Calculated properties

PBEsol ΔSCF on r2SCAN+rVV10 geometries run on bare W(110), surface W atom (bonded to 10 W, and to Br of the adsorbate; level with the adsorbate-free surface's top heavy atom; one of 6 alike) beside intact adsorbed HfBr4, coverage 0.88 per nm² (remark: its lab check passed, but had no case like this; at best metastable, as a reacted form is lower) finished: W 4f7/2 core-level binding energy relative to EF (calibrated against one experimental peak) = 31.27 eV, W 4f7/2 BE shift from the substrate signal = -0.12 eV